## tetragonal Eu₄Sb₂O (space group I4/mmm, #139)
r2SCAN+rVV10 results
bulk elastic modulus: 51 GPa